1. amorphous InGaZnO$_{4}$ (a-InGaZnO$_{4}$), Zn atom (bonded to 4 O; to 3 O without the defect; 3.78 Å from the defect) at an O vacancy (charge +2; the missing O was bonded to 2 In and 2 Zn; nearest metals Zn at 2.2 Å, In at 2.3 Å, In at 2.4 Å, Zn at 2.5 Å and Zn at 3.4 Å): DFT (r2SCAN) (remark: such values missed their lab check; a learned potential made the glass) ⁶⁷Zn quadrupolar coupling constant C_Q 23.1 MHz, electric-field-gradient (EFG) asymmetry η 0.39